Computed values

According to DFT-PBEsol, FePtPdNi (space group P2/m) (+3% uniaxial strain along [100]) has a lattice constant a of 4.645 Å, a lattice constant b of 2.660 Å, a lattice constant c of 4.531 Å, a density of 13.02 g/cm³, a mean distance to the nearest neighbour of 2.627 Å and a shortest distance from Ni to its first shell of neighbours of 2.627 Å.